Calculated properties

1. Ti3CuAu2 intermetallic (space group P4/nmm, No. 129): DFT (r2SCAN) mass density 10.41 g/cc, E_hull (compound itself excluded from the hull) 32 meV atom⁻¹, cohesive energy 4.48 eV/atom, N(E_F) 0.49 per eV per atom
2. zirconium carbide (Zr4C3) (space group C2/m, No. 12): DFT (r2SCAN) mass density 6.38 g/cc, E_hull (compound itself excluded from the hull) 116 meV atom⁻¹, cohesive energy 7.33 eV/atom, N(E_F) 0.32 per eV per atom
3. tin oxide (SnO) (space group P63mc, No. 186): DFT (r2SCAN) mass density 5.15 g/cc, E_hull (compound itself excluded from the hull) 427 meV atom⁻¹, cohesive energy 4.03 eV/atom [expt.: SnO (P4/nmm): cohesive energy = 833 kJ/mol (heats of formation); SnO (tetragonal, P4/nmm): density = 6.446 g/cm³]
4. Fe2ReIn intermetallic (space group Cmcm, No. 63): DFT (r2SCAN) mass density 10.65 g/cc, E_hull (compound itself excluded from the hull) 45 meV atom⁻¹, cohesive energy 4.77 eV/atom, N(E_F) 0.56 per eV per atom
5. CsTa2WTeSe3S2 (space group P1): DFT (r2SCAN) mass density 6.50 g/cc, E_hull (compound itself excluded from the hull) 13 meV atom⁻¹, cohesive energy 5.04 eV/atom, N(E_F) 0.37 per eV per atom
6. CsCuLu2Se3Te (space group Cmcm, No. 63): r²SCAN+rVV10 mass density 6.96 g/cc, E_hull (compound itself excluded from the hull) 34 meV atom⁻¹, cohesive energy 4.68 eV/atom
7. elpasolite F6GaNaRb2: DFT (r2SCAN) mass density 4.27 g/cc, E_hull (compound itself excluded from the hull) -51 meV atom⁻¹, cohesive energy 4.16 eV/atom
8. LiTiVO4 (space group Imma): DFT (r2SCAN) mass density 3.91 g/cc, cohesive energy 6.08 eV/atom
9. bismuth nickel selenide (BiNiSe) (space group Pmn21, No. 31): r²SCAN+rVV10 mass density 9.37 g/cc, E_hull (compound itself excluded from the hull) 5 meV atom⁻¹, cohesive energy 3.66 eV/atom, N(E_F) 0.50 per eV per atom
10. CuAlBPN4 (space group I-4): DFT (r2SCAN) mass density 4.56 g/cc, cohesive energy 5.31 eV/atom
11. zinc gold aluminum telluride (Zn2AuAlTe4) (space group I-42m, No. 121): DFT (r2SCAN) mass density 6.13 g/cc, E_hull (compound itself excluded from the hull) 24 meV atom⁻¹, cohesive energy 2.84 eV/atom
12. Sc3ON2 (space group P63/mmc): DFT (r2SCAN) mass density 4.36 g/cc, E_hull (compound itself excluded from the hull) 65 meV atom⁻¹, cohesive energy 6.62 eV/atom, N(E_F) 0.19 per eV per atom
13. Lu4N17Na2PSi8 (space group Cm, No. 8): DFT (r2SCAN) mass density 5.47 g/cc, E_hull (compound itself excluded from the hull) 29 meV atom⁻¹, cohesive energy 5.82 eV/atom
14. terbium nickel boride (TbNi4B) (space group P6/mmm, No. 191): DFT (r2SCAN) mass density 9.22 g/cc, E_hull (compound itself excluded from the hull) -23 meV atom⁻¹, N(E_F) 0.37 per eV per atom
15. neptunium telluride (Np2Te3) (space group Pnma, No. 62): r²SCAN+rVV10 mass density 8.93 g/cc, E_hull (compound itself excluded from the hull) -79 meV atom⁻¹, cohesive energy 4.85 eV/atom
16. copper tin antimonide (Cu5Sn4Sb2) (space group P-3m1, No. 164): r²SCAN+rVV10 mass density 8.04 g/cc, cohesive energy 3.62 eV/atom, N(E_F) 0.38 per eV per atom
17. NbW2Au intermetallic (space group P4/nmm, No. 129): DFT (r2SCAN) mass density 16.36 g/cc, cohesive energy 6.46 eV/atom, N(E_F) 0.648 per eV per atom
18. titanium tungsten nitride (Ti2W3N5) (space group Ama2, No. 40): DFT (PBEsol) mass density 12.28 g/cc, E_hull (compound itself excluded from the hull) -5 meV atom⁻¹, N(E_F) 0.23 per eV per atom
19. LiSr4BiTe3 (space group P-3m1): r²SCAN+rVV10 mass density 5.07 g/cc, E_hull (compound itself excluded from the hull) 8 meV atom⁻¹, cohesive energy 3.84 eV/atom
20. TiVC2 (space group R-3m): DFT (r2SCAN) mass density 5.39 g/cc, cohesive energy 6.91 eV/atom, N(E_F) 0.40 per eV per atom
21. O6SiV4 (space group Pnma, No. 62): r²SCAN+U mass density 5.05 g/cc, E_hull (compound itself excluded from the hull) 137 meV atom⁻¹
22. NiTh2N3 (space group Immm): r²SCAN+rVV10 mass density 11.07 g/cc, E_hull (compound itself excluded from the hull) -4 meV atom⁻¹, cohesive energy 6.84 eV/atom, N(E_F) 0.18 per eV per atom
23. terbium osmium phosphide (TbOs2P) (space group P21/c, No. 14), non-spin-polarized: DFT (r2SCAN) mass density 14.16 g/cc, N(E_F) 0.706 per eV per atom
24. ordered Ba2Sn0.5Ge0.5 (space group P21/m, No. 11): DFT (r2SCAN) mass density 4.90 g/cc, E_hull (compound itself excluded from the hull) 4 meV atom⁻¹, cohesive energy 3.25 eV/atom
25. Cd4Mg5P20PdSi10 (space group I-4, No. 82): DFT (r2SCAN) mass density 3.17 g/cc, E_hull (compound itself excluded from the hull) 23 meV atom⁻¹
26. Al7InLu7O24Y (space group P-1, No. 2): PBE0 mass density 8.06 g/cc, E_hull (compound itself excluded from the hull) 45 meV atom⁻¹
27. NiSiO3 (space group R-3): DFT (r2SCAN) mass density 5.14 g/cc, E_hull (compound itself excluded from the hull) 94 meV atom⁻¹, cohesive energy 5.75 eV/atom
28. CeOs2 (space group Fd-3m): DFT (r2SCAN) mass density 15.81 g/cc, E_hull (compound itself excluded from the hull) 15 meV atom⁻¹, cohesive energy 6.96 eV/atom, N(E_F) 0.90 per eV per atom
29. sodium niobium telluride (NaNbTe2) (space group P63/mmc, No. 194): r²SCAN+rVV10 mass density 6.15 g/cc, cohesive energy 3.99 eV/atom
30. barium nickel platinum oxide (Ba2NiPtO6) (space group P21/m, No. 11): r²SCAN+U mass density 7.19 g/cc, E_hull (compound itself excluded from the hull) 6 meV atom⁻¹
31. CaTi4Sn3O12 (space group P21/m): DFT (r2SCAN) mass density 4.52 g/cc, E_hull (compound itself excluded from the hull) 70 meV atom⁻¹, cohesive energy 5.95 eV/atom
32. KClF (space group I4/mmm): DFT (r2SCAN) mass density 2.37 g/cc, E_hull (compound itself excluded from the hull) -19 meV atom⁻¹, cohesive energy 3.03 eV/atom